Crystal; Space group; Method; Color coordinate L*; CIELAB a*; b* value; Chroma C*
ZrHf6Sc2; C2/m, No. 12; r2SCAN; 78; 0.00; 3; 3